Simulation summary

Formula	Space group	Case	Method	Remark	Result
NbN	#187	interstitial F atom, most favorable position, F surrounded by 3 Nb and 6 N atoms, with respect to F in gaseous F₂	RPBE on rescaled r2SCAN geometries	not checked against measurements	energy of solution ΔE_sol (ZPE not included) 1.15 eV; solution energy including r2SCAN zero-point energy 1.23 eV
amorphous InZnO_x (In/Zn = 5/1)	-	In atom (with a share of the trapped electrons; neighbours O at 2.15, 2.31 and 2.47 Å; nearest metal In at 2.91 Å; 2.2 Å from the defect) at an O vacancy holding one H (charge -1; as H on metal; the missing O was bonded to 4 In; nearest metals In at 2.0 Å, In at 2.2 Å, In at 2.3 Å, In at 2.4 Å and Zn at 3.3 Å)	LAK ΔSCF on r2SCAN geometries	not checked against measurements; a learned potential made the glass; it may ionize in a larger cell; metals trap two of the electrons, and in HSE06 such forms are almost never as stable as charge +1; without the cell's charged background, about 0.2 eV higher per unit of positive charge	In 3d XPS binding energy shift vs. the mean over In atoms in the defect-free film -0.27 eV
romarchite (SnO)	-	Y incorporated on the Sn sublattice paired with a missing Sn atom, charge -1, atom: Sn with 3 O at 2.11 to 2.18 Å, 2.2 Å from the defect	r2SCAN ΔSCF	such values missed their lab check, which had only other elements	ΔEB(Sn 3d) relative to the perfect crystal -0.31 eV; Sn 3d initial-state CLS vs. defect-free bulk -0.16 eV; screening contribution to the Sn 3d binding-energy shift with respect to the pristine crystal -0.15 eV
SiO₂(101) (α-cristobalite, 4.9 single silanols/nm²)	-	gain peak (mostly the O-H stretch of OH bonded to Si) in the infrared difference spectrum (after less before, reacting groups only, field normal to the surface, 20 cm-1 line width) of the step O-H* + SiMe3(NMe2) → O-SiMe3* + HNMe2, supercell cross-section 1.6 nm²	r2SCAN+rVV10	not checked against measurements; the product may have lower forms	IR intensity gain per cell, expressed as a single line of equal peak height 14 km/mol
amorphous In-Zn oxide (In:Zn = 1:2)	-	Zn atom (neighbours O at 1.94, 2.02 and 2.03 Å; H at 1.64 Å; nearest metal Zn at 2.62 Å; 1.64 Å from the defect) at an O vacancy with one H 3.9 Å away (charge -1; as H on metal; the missing O was bonded to 1 In and 3 Zn; the metals nearest to the vacant site are In at 1.7 Å, Zn at 1.8 Å, In at 2.4 Å, In at 2.5 Å and Zn at 3.2 Å)	r2SCAN	not checked against measurements; a learned potential made the glass; it may ionize in a larger cell; metals trap two of the electrons, and in HSE06 such forms are almost never as stable as charge +1; includes a lasting rearrangement of the glass; without the cell's charged background, about 0.2 eV higher per unit of positive charge; with the core hole its sign may differ	initial-state Zn 1s core-level shift (CLS) from the mean Zn binding energy in the defect-free film 0.85 eV; ΔEB(Zn 1s, initial state) with respect to the same site in the defect-free cell 0.63 eV
antipolar Pbca Hf₀.₅Zr₀.₅O₂ (001) slab in vacuum (6 cation layers)	-	indexed on a 10.0 × 5.2 × 5.1 Å cell, Hf and Zr in alternate planes, bare, doped with 1 Si for Hf per 53 Å² cell, dopants in the outermost cation layer	r2SCAN+rVV10	this method missed its lab check	segregation energy E_seg with respect to the middle of the film (negative values favor segregation) -2.496 eV per Si
outward hopping of S at the Si termination of TaSi₂(10-12)	-	1.0 S/nm², most stable site at 2.15–4.3 Å depth → most stable site at depth ≤ 2.15 Å	r2SCAN+rVV10 on rescaled rev-vdW-DF2 geometries	not checked against measurements; a host atom moved far off its site; metastable, as a structure with a displaced host atom lies over 1 eV lower; the saddle leads to a state with a displaced host atom; not the effective barrier, as the route passes a lower minimum that would trap the atom	saddle-point energy relative to the initial site, ZPE not included 0.12 eV
reactant-side complex (gas-phase protolysis, MoO₂Cl₂ + CH₃CH₂OH → MoO₂(CH₃CH₂O)Cl + HCl)	-	multiplicity = 1	PBE0-D3(BJ)//ωB97X-D3(BJ)	not checked against measurements	H(298 K) − ΣH(free reactants, 298 K) -44.6 kJ/mol
gas-phase insertion Ru(CH3)Cp(CO)2 + SiCl2 → Ru(SiCl2CH3)Cp(CO)2	-	-	r2SCAN-D4 on a saddle from the learned potential OrbMol-v2	not checked against measurements; DFT didn't confirm this saddle	electronic energy of the singlet transition state relative to the separated reactants 66.2 kJ/mol
an O vacancy near the interface of Al2O3 on In-terminated InAs(001)	-	0.2 Å into the InAs from interface 2, the lower cation-terminated (001) face of InAs against Al2O3, at a site bonded to 1 Al + 2 In, Fermi level at the VBM of InAs, against O2 molecules	r2SCAN	one site in one model; includes a wider rearrangement of the stack; not converged with the cell's size; an unsure charge correction; not checked against measurements	E_form(q = +2) 1.63 eV
amorphous InGaO_x (In/Ga = 3/1)	-	O atom (bonded to 4 In; to 3 In without the defect; 2.54 Å from the defect) at interstitial H (charge -1; as H on metal; nearest metals In at 1.8 Å, In at 2.0 Å, Ga at 2.9 Å, In at 3.1 Å and In at 3.3 Å)	r2SCAN	not checked against measurements; a learned potential made the glass; usually not the lowest form at this charge; without the cell's charged background, about 0.2 eV higher per unit of positive charge; with the core hole its sign may differ	initial-state O 1s core-level shift (CLS) from the mean O binding energy in the defect-free film -0.39 eV; ΔEB(O 1s, initial state) with respect to the same site in the defect-free cell -0.22 eV
H-passivated diamond(111), one H on each top C atom	-	etch step (*C)3CH + NF2(g) → (*C)3C• + NHF2(g) (NF2• taking H), supercell cross-section 0.88 nm²	rev-vdW-DF2//r2SCAN+rVV10	r2SCAN+rVV10 missed its lab check on barriers; a state is metallic, and so sensitive to the k-mesh; semilocal DFT tends to lower or remove radicals' barriers	intrinsic activation barrier (referenced to the adsorbed reactants) 0.82 eV; effective activation energy Ea,eff (largest rise from any state to any subsequent state, desorption included) 1.28 eV
a 5-atom Au cluster on hydroxylated monoclinic HfO2(-111), with 2.3 terminal OH and 2.3 bridging OH per nm²	-	lowest form found, unreacted with the surface	rev-vdW-DF2	the same calculation in r2SCAN+rVV10 missed its lab check	island binding energy per atom with respect to well-separated adatoms (> 0 if bound) 1.27 eV; energy required to detach a single atom from the cluster onto the bare surface as an isolated adatom 0.86 eV; excess energy per atom relative to the bulk metal 1.13 eV; average energy per atom needed to remove all atoms of the cluster from the surface to vacuum as free atoms 2.24 eV; fragmentation energy, N → 3 + 2 atoms, both fragments adsorbed 0.80 eV
amorphous InGaO_x (In/Ga = 1/2)	-	Ga atom (bonded to 4 O; 3.65 Å from the defect) at interstitial H (charge +1; as a hydroxyl; nearest metals Ga at 2.4 Å, Ga at 2.4 Å, Ga at 3.0 Å, Ga at 3.1 Å and In at 3.4 Å)	LAK on r2SCAN geometries	such values missed their lab check; a learned potential made the glass	C_Q (e²qQ/h) of ⁷¹Ga -17.5 MHz
hexagonal La₂O₃	#164	Hf incorporated on the La sublattice paired with a native O interstitial, charge +1, at a 6-fold site of O, C1 symmetry, atom: the defect's O, with 1 O, 1 Hf and 3 La as neighbours	r2SCAN	-	highest single-atom vibrational wavenumber with all other atoms frozen 688 cm-1; middle principal Einstein frequency of the atom with the rest of the lattice held fixed 399 cm-1; Einstein-oscillator wavenumber ν̃_E for one atom vibrating along its axis of smallest force constant in an otherwise rigid lattice 294 cm-1
ZrI₄* + H* → ZrI₃* + HI* on Al-terminated D0₂₃-ZrAl₃(110)	-	-	r2SCAN+rVV10//rev-vdW-DF2	this method puts whole depositions too far uphill	energy change of the surface reaction, each species adsorbed on its own 2.13 eV